F8Ni2Y in I-42m, No. 121
functional: PBE+U
volume: 12 Å³ per atom